Relaxed structures from a DFT study of Sn at the coincidence interface of Mo(110) with Ti(0001)

They can include metastable forms and reference structures, such as a clean host or a free molecule. Learned potentials proposed many of the starting structures, and made any amorphous part.

A periodic cell (Mo89SnTi56), relaxed in r2SCAN with the first 29 atoms held:
146
Lattice="0 7.7175 0 -13.6428 0 0 -0.4604 0.2847 22.5876" pbc="T T T"
Ti -8.291 3.054 19.287
Ti -9.329 5.986 19.28
Ti -10.351 1.197 19.369
Ti -13.25 1.734 19.386
Ti -2.464 1.994 19.376
Ti -5.329 2.305 19.384
Ti -11.328 4.028 19.397
Ti -0.557 4.403 19.378
Ti -3.414 4.654 19.372
Ti -6.286 5.035 19.383
Ti -12.299 6.763 19.404
Ti -1.513 7.059 19.379
Ti -4.371 7.33 19.373
Ti -7.268 7.846 19.357
Mo -0.627 0.633 21.62
Mo -8.83 0.688 21.631
Mo -3.367 0.73 21.611
Mo -9.736 3.237 21.642
Mo -1.538 3.235 21.611
Mo -4.283 3.332 21.618
Mo -13.357 5.752 21.632
Mo -2.453 5.841 21.608
Mo -7.922 5.859 21.638
Mo -5.194 5.923 21.632
Mo -11.559 0.61 21.684
Mo -6.092 0.772 21.662
Mo -12.452 3.169 21.651
Mo -7.003 3.317 21.664
Mo -10.648 5.784 21.671
Mo -12.912 1.674 1.25
Mo -4.727 1.708 1.249
Mo -1.996 1.692 1.231
Mo -0.177 4.248 1.238
Mo -2.907 4.273 1.23
Mo -3.815 6.849 1.238
Mo -1.089 6.829 1.23
Mo -10.168 1.664 1.283
Mo -7.458 1.707 1.294
Mo -11.082 4.235 1.267
Mo -8.361 4.265 1.302
Mo -5.639 4.286 1.254
Mo -12 6.813 1.262
Mo -9.263 6.82 1.298
Mo -6.551 6.86 1.275
Mo -11.098 0.4 3.486
Mo -8.356 0.403 3.491
Mo -5.62 0.405 3.483
Mo -2.902 0.406 3.473
Mo -0.183 0.396 3.474
Mo -12.007 2.967 3.479
Mo -9.274 2.978 3.492
Mo -6.53 2.975 3.489
Mo -3.809 2.984 3.475
Mo -1.094 2.973 3.471
Mo -12.919 5.537 3.47
Mo -10.188 5.548 3.493
Mo -7.439 5.548 3.485
Mo -1.996 5.548 3.471
Mo -4.715 5.555 3.478
Mo -12.924 1.689 5.706
Mo -10.184 1.687 5.699
Mo -7.441 1.688 5.71
Mo -4.714 1.692 5.716
Mo -1.997 1.686 5.713
Mo -11.103 4.265 5.705
Mo -8.351 4.259 5.698
Mo -5.624 4.268 5.717
Mo -2.902 4.262 5.715
Mo -0.177 4.253 5.72
Mo -12.014 6.833 5.698
Mo -9.265 6.825 5.705
Mo -6.541 6.842 5.724
Mo -3.807 6.833 5.715
Mo -1.09 6.827 5.713
Mo -11.105 0.363 7.88
Mo -8.376 0.433 7.924
Mo -5.62 0.409 7.936
Mo -0.191 0.376 7.935
Mo -11.989 2.94 7.929
Mo -9.261 3.007 7.882
Mo -6.524 3.002 7.927
Mo -1.093 2.968 7.943
Mo -12.909 5.527 7.936
Mo -10.181 5.542 7.883
Mo -7.453 5.566 7.926
Mo -2.902 0.4 7.958
Mo -3.808 2.979 7.956
Mo -1.995 5.534 7.959
Mo -4.716 5.562 7.953
Mo -12.984 1.622 10.109
Mo -7.374 1.755 10.091
Mo -11.119 4.319 10.138
Mo -8.352 4.287 10.127
Mo -12.003 6.789 10.123
Mo -9.224 6.752 10.137
Mo -6.536 6.904 10.138
Mo -4.718 1.737 10.162
Mo -2.001 1.657 10.17
Mo -13.819 4.194 10.156
Mo -5.628 4.346 10.152
Mo -2.908 4.251 10.176
Mo -1.088 6.761 10.17
Mo -3.812 6.863 10.171
Sn -10.181 1.67 10.263
Ti -2.886 0.385 12.42
Ti -5.727 0.631 12.418
Ti -1.015 2.771 12.432
Ti -3.852 3.036 12.418
Ti -6.698 3.33 12.39
Ti -12.731 5.078 12.431
Ti -1.948 5.449 12.426
Ti -4.794 5.688 12.421
Ti -7.662 6.082 12.426
Ti -13.67 7.819 12.412
Ti -8.526 1.139 12.478
Ti -11.848 2.322 12.469
Ti -9.675 4.127 12.529
Ti -10.73 7.057 12.49
Ti -7.294 0.24 14.742
Ti -10.347 1.1 14.683
Ti -2.489 2.011 14.747
Ti -5.382 2.44 14.71
Ti -8.291 3.088 14.736
Ti -11.365 3.873 14.739
Ti -0.553 4.318 14.741
Ti -3.441 4.704 14.746
Ti -6.352 5.182 14.707
Ti -9.322 5.985 14.736
Ti -1.505 7.034 14.733
Ti -4.392 7.424 14.735
Ti -13.268 1.596 14.778
Ti -12.317 6.604 14.752
Ti -6.676 3.5 17.049
Ti -2.873 0.361 17.06
Ti -5.739 0.784 17.056
Ti -8.664 1.287 17.064
Ti -11.658 2.121 17.084
Ti -0.957 2.67 17.069
Ti -3.85 3.059 17.061
Ti -9.692 4.147 17.055
Ti -12.634 4.898 17.094
Ti -1.912 5.383 17.055
Ti -4.802 5.776 17.055
Ti -7.637 6.229 17.061
Ti -10.711 7.032 17.066
Ti -13.631 7.641 17.087

A periodic cell (Mo89SnTi56), relaxed in r2SCAN with the first 29 atoms held:
146
Lattice="0 7.7175 0 -13.6428 0 0 -0.4604 0.2847 22.5876" pbc="T T T"
Ti -8.291 3.054 19.287
Ti -9.329 5.986 19.28
Ti -10.351 1.197 19.369
Ti -13.25 1.734 19.386
Ti -2.464 1.994 19.376
Ti -5.329 2.305 19.384
Ti -11.328 4.028 19.397
Ti -0.557 4.403 19.378
Ti -3.414 4.654 19.372
Ti -6.286 5.035 19.383
Ti -12.299 6.763 19.404
Ti -1.513 7.059 19.379
Ti -4.371 7.33 19.373
Ti -7.268 7.846 19.357
Mo -0.627 0.633 21.62
Mo -8.83 0.688 21.631
Mo -3.367 0.73 21.611
Mo -9.736 3.237 21.642
Mo -1.538 3.235 21.611
Mo -4.283 3.332 21.618
Mo -13.357 5.752 21.632
Mo -2.453 5.841 21.608
Mo -7.922 5.859 21.638
Mo -5.194 5.923 21.632
Mo -11.559 0.61 21.684
Mo -6.092 0.772 21.662
Mo -12.452 3.169 21.651
Mo -7.003 3.317 21.664
Mo -10.648 5.784 21.671
Mo -12.913 1.676 1.249
Mo -4.728 1.711 1.249
Mo -2 1.695 1.227
Mo -2.908 4.274 1.231
Mo -0.179 4.25 1.237
Mo -1.089 6.83 1.234
Mo -3.818 6.852 1.238
Mo -10.17 1.668 1.282
Mo -7.46 1.71 1.295
Mo -11.083 4.237 1.269
Mo -8.363 4.267 1.302
Mo -5.642 4.289 1.258
Mo -12.001 6.815 1.259
Mo -9.264 6.822 1.3
Mo -6.552 6.861 1.272
Mo -11.101 0.404 3.489
Mo -8.358 0.408 3.486
Mo -5.626 0.411 3.484
Mo -2.905 0.41 3.472
Mo -0.189 0.398 3.467
Mo -12.009 2.971 3.479
Mo -9.275 2.982 3.493
Mo -6.532 2.98 3.488
Mo -3.813 2.987 3.475
Mo -1.094 2.977 3.473
Mo -12.919 5.542 3.475
Mo -10.191 5.552 3.491
Mo -7.445 5.551 3.492
Mo -4.719 5.559 3.478
Mo -2.003 5.553 3.469
Mo -12.928 1.692 5.698
Mo -10.183 1.688 5.706
Mo -7.457 1.7 5.722
Mo -4.719 1.698 5.715
Mo -2.001 1.69 5.714
Mo -11.103 4.266 5.7
Mo -8.358 4.263 5.708
Mo -5.63 4.274 5.718
Mo -2.908 4.268 5.712
Mo -0.194 4.266 5.705
Mo -12.018 6.843 5.704
Mo -9.271 6.837 5.7
Mo -6.54 6.845 5.716
Mo -3.813 6.843 5.714
Mo -1.087 6.83 5.721
Mo -11.09 0.396 7.894
Mo -8.373 0.425 7.915
Mo -5.629 0.427 7.943
Mo -0.185 0.392 7.943
Mo -12.025 2.933 7.88
Mo -9.293 3.006 7.925
Mo -6.538 2.994 7.929
Mo -1.106 2.961 7.937
Mo -12.905 5.52 7.938
Mo -10.173 5.573 7.885
Mo -7.448 5.586 7.926
Mo -2.008 5.551 7.946
Mo -2.909 0.403 7.958
Mo -3.817 2.988 7.956
Mo -4.724 5.565 7.951
Mo -12.919 1.643 10.12
Mo -10.139 1.585 10.149
Mo -7.435 1.754 10.113
Mo -0.247 4.203 10.125
Mo -8.277 4.309 10.117
Mo -12.039 6.867 10.127
Mo -6.538 6.938 10.135
Mo -2.005 1.652 10.173
Mo -4.725 1.753 10.164
Mo -5.634 4.341 10.155
Mo -2.918 4.269 10.169
Mo -9.269 6.841 10.157
Mo -1.088 6.793 10.164
Mo -3.825 6.862 10.172
Sn -11.095 4.225 10.253
Ti -2.895 0.392 12.421
Ti -5.743 0.647 12.412
Ti -8.644 1.178 12.45
Ti -0.973 2.781 12.414
Ti -3.83 3.04 12.416
Ti -6.679 3.324 12.417
Ti -12.778 5.08 12.424
Ti -1.952 5.447 12.423
Ti -4.8 5.697 12.418
Ti -7.658 6.065 12.406
Ti -13.684 7.79 12.426
Ti -11.707 2.168 12.457
Ti -10.673 7.01 12.545
Ti -9.523 4.038 12.576
Ti -7.313 0.234 14.714
Ti -10.325 1.087 14.744
Ti -2.458 2.014 14.733
Ti -5.343 2.436 14.721
Ti -11.348 3.847 14.689
Ti -3.443 4.709 14.742
Ti -6.364 5.18 14.703
Ti -12.318 6.597 14.746
Ti -1.51 7.026 14.735
Ti -4.399 7.42 14.737
Ti -13.244 1.601 14.75
Ti -8.242 3.028 14.773
Ti -0.563 4.318 14.756
Ti -9.292 5.949 14.767
Ti -5.75 0.78 17.049
Ti -2.874 0.366 17.054
Ti -8.645 1.262 17.078
Ti -11.666 2.127 17.082
Ti -0.95 2.657 17.067
Ti -3.829 3.058 17.064
Ti -6.657 3.504 17.058
Ti -9.695 4.129 17.055
Ti -12.623 4.894 17.082
Ti -1.912 5.383 17.056
Ti -4.797 5.77 17.055
Ti -7.626 6.23 17.065
Ti -10.714 7.021 17.075
Ti -13.621 7.64 17.081

A periodic cell (Mo89SnTi56), relaxed in r2SCAN with the first 29 atoms held:
146
Lattice="0 7.7175 0 -13.6428 0 0 -0.4604 0.2847 22.5876" pbc="T T T"
Ti -8.291 3.054 19.287
Ti -9.329 5.986 19.28
Ti -10.351 1.197 19.369
Ti -13.25 1.734 19.386
Ti -2.464 1.994 19.376
Ti -5.329 2.305 19.384
Ti -11.328 4.028 19.397
Ti -0.557 4.403 19.378
Ti -3.414 4.654 19.372
Ti -6.286 5.035 19.383
Ti -12.299 6.763 19.404
Ti -1.513 7.059 19.379
Ti -4.371 7.33 19.373
Ti -7.268 7.846 19.357
Mo -0.627 0.633 21.62
Mo -8.83 0.688 21.631
Mo -3.367 0.73 21.611
Mo -9.736 3.237 21.642
Mo -1.538 3.235 21.611
Mo -4.283 3.332 21.618
Mo -13.357 5.752 21.632
Mo -2.453 5.841 21.608
Mo -7.922 5.859 21.638
Mo -5.194 5.923 21.632
Mo -11.559 0.61 21.684
Mo -6.092 0.772 21.662
Mo -12.452 3.169 21.651
Mo -7.003 3.317 21.664
Mo -10.648 5.784 21.671
Mo -12.91 1.675 1.25
Mo -4.723 1.709 1.245
Mo -1.996 1.694 1.23
Mo -2.905 4.274 1.23
Mo -0.176 4.251 1.235
Mo -1.085 6.83 1.233
Mo -3.814 6.851 1.239
Mo -10.166 1.666 1.282
Mo -7.457 1.709 1.294
Mo -11.08 4.236 1.268
Mo -8.36 4.268 1.3
Mo -5.638 4.289 1.258
Mo -11.998 6.815 1.261
Mo -9.261 6.821 1.3
Mo -6.549 6.862 1.274
Mo -11.095 0.404 3.486
Mo -8.354 0.408 3.49
Mo -5.618 0.409 3.485
Mo -2.898 0.411 3.471
Mo -0.181 0.4 3.473
Mo -12.005 2.971 3.474
Mo -9.27 2.981 3.494
Mo -6.523 2.981 3.481
Mo -3.805 2.988 3.474
Mo -1.086 2.975 3.472
Mo -12.912 5.542 3.476
Mo -10.184 5.554 3.491
Mo -7.437 5.551 3.489
Mo -4.709 5.557 3.476
Mo -1.992 5.551 3.47
Mo -12.907 1.689 5.718
Mo -10.184 1.697 5.704
Mo -7.434 1.698 5.702
Mo -4.707 1.699 5.715
Mo -1.991 1.691 5.713
Mo -11.096 4.267 5.7
Mo -8.347 4.261 5.704
Mo -5.626 4.276 5.724
Mo -2.895 4.263 5.714
Mo -0.179 4.263 5.711
Mo -12.009 6.842 5.707
Mo -9.262 6.838 5.697
Mo -6.524 6.843 5.71
Mo -3.799 6.838 5.713
Mo -1.085 6.834 5.712
Mo -11.07 0.383 7.925
Mo -5.605 0.431 7.933
Mo -0.176 0.399 7.936
Mo -8.337 0.458 7.879
Mo -11.991 2.967 7.917
Mo -9.275 2.994 7.889
Mo -6.527 2.998 7.933
Mo -12.913 5.523 7.93
Mo -10.19 5.535 7.883
Mo -7.453 5.591 7.928
Mo -4.704 5.559 7.942
Mo -2.893 0.404 7.958
Mo -3.8 2.989 7.956
Mo -1.08 2.963 7.951
Mo -1.986 5.544 7.956
Mo -12.919 1.637 10.126
Mo -10.203 1.813 10.142
Mo -7.443 1.751 10.111
Mo -8.306 4.246 10.103
Mo -5.629 4.324 10.15
Mo -12.084 6.802 10.12
Mo -6.474 6.915 10.108
Mo -1.994 1.649 10.174
Mo -4.715 1.751 10.163
Mo -13.818 4.173 10.153
Mo -11.077 4.268 10.155
Mo -2.896 4.261 10.172
Mo -1.083 6.777 10.167
Sn -9.271 6.877 10.246
Mo -3.803 6.854 10.168
Ti -2.906 0.378 12.42
Ti -5.756 0.639 12.396
Ti -11.739 2.243 12.45
Ti -0.987 2.763 12.424
Ti -3.839 3.027 12.417
Ti -6.686 3.342 12.414
Ti -12.712 5.071 12.422
Ti -1.942 5.435 12.424
Ti -4.794 5.68 12.418
Ti -7.594 6.041 12.409
Ti -13.705 7.777 12.439
Ti -8.687 1.215 12.469
Ti -9.677 4.074 12.509
Ti -10.845 7.095 12.571
Ti -7.339 0.251 14.713
Ti -10.358 1.102 14.739
Ti -13.248 1.587 14.749
Ti -2.48 2.001 14.741
Ti -5.371 2.436 14.713
Ti -8.294 3.073 14.726
Ti -11.373 3.86 14.736
Ti -0.562 4.311 14.741
Ti -3.448 4.702 14.739
Ti -6.358 5.186 14.719
Ti -9.314 5.956 14.708
Ti -1.541 7.029 14.748
Ti -4.418 7.425 14.727
Ti -12.363 6.575 14.796
Ti -5.759 0.775 17.048
Ti -6.681 3.499 17.05
Ti -9.692 4.141 17.048
Ti -2.895 0.361 17.06
Ti -8.657 1.284 17.073
Ti -11.672 2.117 17.089
Ti -0.956 2.659 17.065
Ti -3.848 3.061 17.061
Ti -12.645 4.887 17.101
Ti -1.913 5.376 17.056
Ti -4.798 5.777 17.054
Ti -7.647 6.239 17.054
Ti -10.705 7.014 17.074
Ti -13.64 7.65 17.093

A periodic cell (Mo89SnTi56), relaxed in r2SCAN with the first 29 atoms held:
146
Lattice="0 7.7175 0 -13.6428 0 0 -0.4604 0.2847 22.5876" pbc="T T T"
Ti -8.291 3.054 19.287
Ti -9.329 5.986 19.28
Ti -10.351 1.197 19.369
Ti -13.25 1.734 19.386
Ti -2.464 1.994 19.376
Ti -5.329 2.305 19.384
Ti -11.328 4.028 19.397
Ti -0.557 4.403 19.378
Ti -3.414 4.654 19.372
Ti -6.286 5.035 19.383
Ti -12.299 6.763 19.404
Ti -1.513 7.059 19.379
Ti -4.371 7.33 19.373
Ti -7.268 7.846 19.357
Mo -0.627 0.633 21.62
Mo -8.83 0.688 21.631
Mo -3.367 0.73 21.611
Mo -9.736 3.237 21.642
Mo -1.538 3.235 21.611
Mo -4.283 3.332 21.618
Mo -13.357 5.752 21.632
Mo -2.453 5.841 21.608
Mo -7.922 5.859 21.638
Mo -5.194 5.923 21.632
Mo -11.559 0.61 21.684
Mo -6.092 0.772 21.662
Mo -12.452 3.169 21.651
Mo -7.003 3.317 21.664
Mo -10.648 5.784 21.671
Mo -12.913 1.677 1.247
Mo -4.729 1.713 1.248
Mo -1.998 1.696 1.231
Mo -2.911 4.277 1.227
Mo -0.179 4.252 1.237
Mo -1.09 6.831 1.232
Mo -3.817 6.853 1.239
Mo -10.169 1.669 1.284
Mo -7.459 1.711 1.291
Mo -11.085 4.24 1.266
Mo -8.364 4.269 1.302
Mo -5.641 4.291 1.257
Mo -12.001 6.818 1.262
Mo -9.264 6.825 1.298
Mo -6.554 6.864 1.276
Mo -11.102 0.407 3.486
Mo -8.362 0.412 3.493
Mo -5.626 0.414 3.483
Mo -2.911 0.415 3.47
Mo -0.188 0.403 3.472
Mo -12.01 2.976 3.482
Mo -9.274 2.987 3.486
Mo -6.535 2.985 3.488
Mo -3.813 2.989 3.474
Mo -1.099 2.978 3.465
Mo -12.919 5.545 3.475
Mo -10.19 5.557 3.491
Mo -7.445 5.555 3.489
Mo -4.72 5.561 3.478
Mo -2 5.556 3.473
Mo -12.928 1.703 5.703
Mo -10.187 1.7 5.701
Mo -7.45 1.702 5.71
Mo -4.723 1.706 5.714
Mo -1.993 1.692 5.723
Mo -11.097 4.268 5.702
Mo -8.37 4.277 5.719
Mo -5.631 4.28 5.715
Mo -2.91 4.271 5.713
Mo -0.193 4.267 5.7
Mo -12.016 6.844 5.698
Mo -9.272 6.84 5.706
Mo -3.815 6.848 5.712
Mo -1.103 6.842 5.704
Mo -6.542 6.851 5.717
Mo -11.076 0.427 7.883
Mo -8.366 0.447 7.916
Mo -5.634 0.43 7.942
Mo -2.919 0.417 7.946
Mo -0.173 0.385 7.945
Mo -11.997 2.974 7.909
Mo -9.28 3 7.899
Mo -6.543 3.01 7.933
Mo -1.101 2.976 7.949
Mo -12.941 5.505 7.88
Mo -2.014 5.543 7.943
Mo -10.202 5.576 7.928
Mo -7.456 5.582 7.925
Mo -3.82 2.989 7.955
Mo -4.729 5.573 7.952
Mo -12.958 1.701 10.111
Mo -7.44 1.793 10.109
Mo -13.815 4.22 10.144
Mo -11.051 4.164 10.15
Mo -8.344 4.31 10.115
Mo -1.162 6.793 10.139
Mo -6.544 6.933 10.143
Mo -10.18 1.687 10.162
Mo -4.737 1.75 10.164
Mo -2.001 1.681 10.167
Mo -2.918 4.26 10.177
Mo -5.637 4.355 10.152
Sn -12.015 6.795 10.224
Mo -9.187 6.865 10.155
Mo -3.832 6.877 10.166
Ti -2.887 0.392 12.418
Ti -5.746 0.647 12.412
Ti -8.625 1.136 12.427
Ti -0.988 2.76 12.434
Ti -3.84 3.042 12.417
Ti -6.689 3.33 12.395
Ti -1.926 5.447 12.417
Ti -4.784 5.694 12.415
Ti -7.651 6.042 12.424
Ti -13.695 7.794 12.398
Ti -11.702 2.186 12.478
Ti -9.64 4.039 12.507
Ti -12.68 4.96 12.465
Ti -10.545 6.926 12.598
Ti -7.333 0.225 14.707
Ti -13.248 1.592 14.746
Ti -2.47 2.005 14.74
Ti -5.36 2.432 14.72
Ti -8.262 3.031 14.728
Ti -3.422 4.71 14.736
Ti -6.326 5.173 14.71
Ti -12.31 6.577 14.717
Ti -1.507 7.027 14.734
Ti -4.4 7.418 14.731
Ti -10.316 1.074 14.756
Ti -11.328 3.835 14.75
Ti -0.551 4.312 14.753
Ti -9.251 5.875 14.797
Ti -5.747 0.774 17.046
Ti -6.677 3.5 17.047
Ti -2.874 0.361 17.053
Ti -8.64 1.268 17.075
Ti -11.677 2.113 17.094
Ti -0.946 2.653 17.065
Ti -3.836 3.061 17.058
Ti -9.674 4.095 17.064
Ti -12.623 4.898 17.09
Ti -1.91 5.377 17.057
Ti -4.785 5.767 17.06
Ti -7.613 6.234 17.072
Ti -10.714 7.006 17.069
Ti -13.617 7.635 17.071

A periodic cell (Mo89SnTi56), relaxed in r2SCAN with the first 29 atoms held:
146
Lattice="0 7.7175 0 -13.6428 0 0 -0.4604 0.2847 22.5876" pbc="T T T"
Ti -8.291 3.054 19.287
Ti -9.329 5.986 19.28
Ti -10.351 1.197 19.369
Ti -13.25 1.734 19.386
Ti -2.464 1.994 19.376
Ti -5.329 2.305 19.384
Ti -11.328 4.028 19.397
Ti -0.557 4.403 19.378
Ti -3.414 4.654 19.372
Ti -6.286 5.035 19.383
Ti -12.299 6.763 19.404
Ti -1.513 7.059 19.379
Ti -4.371 7.33 19.373
Ti -7.268 7.846 19.357
Mo -0.627 0.633 21.62
Mo -8.83 0.688 21.631
Mo -3.367 0.73 21.611
Mo -9.736 3.237 21.642
Mo -1.538 3.235 21.611
Mo -4.283 3.332 21.618
Mo -13.357 5.752 21.632
Mo -2.453 5.841 21.608
Mo -7.922 5.859 21.638
Mo -5.194 5.923 21.632
Mo -11.559 0.61 21.684
Mo -6.092 0.772 21.662
Mo -12.452 3.169 21.651
Mo -7.003 3.317 21.664
Mo -10.648 5.784 21.671
Mo -12.911 1.675 1.247
Mo -1.994 1.691 1.229
Mo -0.174 4.249 1.239
Mo -2.905 4.272 1.232
Mo -3.812 6.848 1.234
Mo -1.086 6.828 1.233
Mo -10.165 1.664 1.284
Mo -7.457 1.708 1.291
Mo -4.725 1.708 1.25
Mo -11.08 4.234 1.267
Mo -8.359 4.264 1.303
Mo -5.638 4.287 1.256
Mo -11.997 6.813 1.262
Mo -9.259 6.819 1.298
Mo -6.549 6.86 1.274
Mo -11.096 0.399 3.48
Mo -8.353 0.403 3.493
Mo -5.614 0.407 3.476
Mo -2.898 0.408 3.472
Mo -0.177 0.395 3.473
Mo -12.001 2.968 3.481
Mo -9.269 2.979 3.492
Mo -6.524 2.976 3.488
Mo -3.801 2.983 3.472
Mo -1.086 2.972 3.471
Mo -12.912 5.538 3.474
Mo -10.184 5.549 3.491
Mo -7.437 5.548 3.489
Mo -1.991 5.549 3.47
Mo -4.711 5.554 3.48
Mo -12.914 1.688 5.707
Mo -10.179 1.686 5.701
Mo -7.434 1.687 5.705
Mo -4.716 1.697 5.725
Mo -1.987 1.683 5.712
Mo -11.095 4.264 5.708
Mo -8.348 4.262 5.699
Mo -5.612 4.267 5.709
Mo -2.893 4.257 5.712
Mo -0.176 4.257 5.711
Mo -11.995 6.827 5.718
Mo -9.268 6.835 5.701
Mo -6.524 6.842 5.708
Mo -3.797 6.836 5.713
Mo -1.083 6.827 5.71
Mo -11.084 0.391 7.901
Mo -8.367 0.419 7.906
Mo -5.609 0.414 7.941
Mo -0.167 0.381 7.942
Mo -11.998 2.945 7.917
Mo -9.287 2.964 7.883
Mo -6.539 3.009 7.935
Mo -3.791 2.977 7.944
Mo -1.076 2.961 7.949
Mo -12.904 5.529 7.931
Mo -10.159 5.531 7.931
Mo -7.417 5.604 7.879
Mo -4.695 5.568 7.941
Mo -2.889 0.403 7.957
Mo -1.982 5.537 7.957
Mo -12.916 1.599 10.127
Mo -7.39 1.699 10.086
Mo -5.559 4.327 10.124
Mo -12.011 6.8 10.12
Mo -6.553 6.898 10.137
Mo -9.293 6.955 10.139
Mo -10.169 1.71 10.16
Mo -4.715 1.719 10.156
Mo -1.984 1.653 10.169
Mo -13.812 4.18 10.157
Mo -11.168 4.246 10.159
Mo -2.888 4.245 10.17
Sn -8.35 4.316 10.22
Mo -1.08 6.762 10.166
Mo -3.803 6.861 10.171
Ti -2.893 0.372 12.417
Ti -5.739 0.656 12.423
Ti -8.649 1.171 12.418
Ti -11.749 2.28 12.446
Ti -0.99 2.759 12.425
Ti -3.851 3.022 12.414
Ti -6.663 3.323 12.379
Ti -12.741 5.059 12.442
Ti -1.954 5.436 12.421
Ti -4.81 5.685 12.405
Ti -13.675 7.788 12.415
Ti -7.706 6.126 12.474
Ti -10.733 7.079 12.498
Ti -9.806 4.181 12.608
Ti -7.335 0.271 14.716
Ti -10.365 1.119 14.726
Ti -2.491 2.005 14.737
Ti -5.38 2.452 14.718
Ti -8.292 3.088 14.706
Ti -0.585 4.323 14.75
Ti -3.454 4.712 14.736
Ti -6.374 5.192 14.71
Ti -1.521 7.024 14.738
Ti -4.414 7.425 14.726
Ti -13.258 1.586 14.75
Ti -11.417 3.842 14.793
Ti -9.345 5.995 14.761
Ti -12.319 6.589 14.754
Ti -6.69 3.504 17.042
Ti -2.888 0.364 17.056
Ti -5.754 0.781 17.051
Ti -8.662 1.294 17.06
Ti -11.684 2.115 17.098
Ti -0.954 2.663 17.061
Ti -3.847 3.067 17.059
Ti -9.687 4.134 17.056
Ti -12.656 4.91 17.105
Ti -1.93 5.381 17.061
Ti -4.808 5.773 17.053
Ti -7.639 6.243 17.062
Ti -10.721 7.027 17.073
Ti -13.637 7.646 17.085

A periodic cell (Mo89SnTi56), relaxed in r2SCAN with the first 29 atoms held:
146
Lattice="0 7.7175 0 -13.6428 0 0 -0.4604 0.2847 22.5876" pbc="T T T"
Ti -8.291 3.054 19.287
Ti -9.329 5.986 19.28
Ti -10.351 1.197 19.369
Ti -13.25 1.734 19.386
Ti -2.464 1.994 19.376
Ti -5.329 2.305 19.384
Ti -11.328 4.028 19.397
Ti -0.557 4.403 19.378
Ti -3.414 4.654 19.372
Ti -6.286 5.035 19.383
Ti -12.299 6.763 19.404
Ti -1.513 7.059 19.379
Ti -4.371 7.33 19.373
Ti -7.268 7.846 19.357
Mo -0.627 0.633 21.62
Mo -8.83 0.688 21.631
Mo -3.367 0.73 21.611
Mo -9.736 3.237 21.642
Mo -1.538 3.235 21.611
Mo -4.283 3.332 21.618
Mo -13.357 5.752 21.632
Mo -2.453 5.841 21.608
Mo -7.922 5.859 21.638
Mo -5.194 5.923 21.632
Mo -11.559 0.61 21.684
Mo -6.092 0.772 21.662
Mo -12.452 3.169 21.651
Mo -7.003 3.317 21.664
Mo -10.648 5.784 21.671
Mo -12.914 1.683 1.249
Mo -4.729 1.718 1.249
Mo -2 1.701 1.229
Mo -2.909 4.282 1.231
Mo -0.179 4.256 1.234
Mo -1.09 6.836 1.232
Mo -3.821 6.859 1.234
Mo -10.169 1.676 1.281
Mo -7.461 1.717 1.296
Mo -11.084 4.245 1.268
Mo -8.362 4.274 1.298
Mo -5.644 4.297 1.256
Mo -12.003 6.824 1.259
Mo -9.265 6.83 1.299
Mo -6.553 6.869 1.275
Mo -11.101 0.418 3.484
Mo -8.362 0.423 3.488
Mo -5.628 0.422 3.484
Mo -2.908 0.424 3.474
Mo -0.188 0.413 3.471
Mo -12.012 2.986 3.477
Mo -9.279 2.998 3.493
Mo -6.536 2.994 3.488
Mo -3.82 3 3.471
Mo -1.098 2.99 3.468
Mo -12.921 5.556 3.476
Mo -10.189 5.568 3.483
Mo -7.448 5.567 3.49
Mo -4.721 5.57 3.478
Mo -2.007 5.564 3.462
Mo -12.927 1.713 5.695
Mo -10.187 1.71 5.704
Mo -7.454 1.718 5.713
Mo -4.725 1.721 5.714
Mo -2.013 1.713 5.702
Mo -11.104 4.29 5.7
Mo -8.363 4.288 5.705
Mo -5.636 4.296 5.715
Mo -2.902 4.281 5.723
Mo -0.196 4.289 5.701
Mo -12.011 6.856 5.696
Mo -9.284 6.863 5.718
Mo -6.543 6.868 5.715
Mo -3.819 6.859 5.714
Mo -1.102 6.852 5.701
Mo -11.112 0.443 7.931
Mo -5.641 0.449 7.947
Mo -2.926 0.42 7.944
Mo -0.213 0.376 7.875
Mo -8.374 0.46 7.919
Mo -11.984 3.02 7.88
Mo -9.281 3.034 7.904
Mo -6.548 3.025 7.935
Mo -3.831 3.013 7.944
Mo -1.085 2.979 7.949
Mo -12.909 5.565 7.919
Mo -10.189 5.588 7.893
Mo -7.463 5.606 7.929
Mo -4.732 5.585 7.953
Mo -2.014 5.57 7.951
Mo -2.083 1.686 10.146
Mo -7.449 1.81 10.124
Mo -0.222 4.29 10.117
Mo -8.351 4.376 10.104
Mo -11.967 6.763 10.143
Mo -9.261 6.889 10.133
Mo -6.55 6.962 10.143
Sn -12.941 1.665 10.198
Mo -10.102 1.735 10.171
Mo -4.747 1.774 10.162
Mo -11.089 4.273 10.156
Mo -2.915 4.298 10.169
Mo -5.651 4.363 10.156
Mo -1.078 6.825 10.157
Mo -3.834 6.875 10.175
Ti -2.87 0.386 12.415
Ti -5.73 0.638 12.412
Ti -8.613 1.065 12.432
Ti -0.972 2.754 12.389
Ti -3.82 3.046 12.415
Ti -6.683 3.317 12.399
Ti -12.671 4.95 12.443
Ti -1.927 5.431 12.432
Ti -4.785 5.694 12.417
Ti -7.637 6.023 12.397
Ti -9.593 3.944 12.475
Ti -10.618 6.842 12.536
Ti -13.637 7.667 12.477
Ti -11.543 2.034 12.561
Ti -7.297 0.191 14.712
Ti -13.239 1.567 14.728
Ti -2.451 1.999 14.729
Ti -5.351 2.413 14.718
Ti -8.273 2.985 14.715
Ti -11.308 3.81 14.745
Ti -0.548 4.293 14.737
Ti -3.426 4.693 14.744
Ti -6.333 5.152 14.711
Ti -9.243 5.838 14.749
Ti -4.382 7.409 14.733
Ti -10.262 0.966 14.786
Ti -12.291 6.543 14.756
Ti -1.508 7.008 14.753
Ti -6.674 3.488 17.045
Ti -2.871 0.355 17.055
Ti -5.738 0.762 17.053
Ti -8.626 1.264 17.084
Ti -11.671 2.09 17.089
Ti -0.94 2.639 17.053
Ti -3.831 3.048 17.056
Ti -9.663 4.089 17.061
Ti -12.629 4.873 17.095
Ti -1.903 5.36 17.057
Ti -4.786 5.763 17.054
Ti -7.627 6.223 17.066
Ti -10.688 6.957 17.076
Ti -13.604 7.629 17.082
